First-principles data

PBE predicts that Li2 Mo1 O6 Sn1 (R3, rhombohedral) has a lattice constant a of 5.187 Å, a lattice constant c of 13.79 Å, a density of 5.031 g/cm³ and a mean distance to the nearest neighbour of 1.948 Å.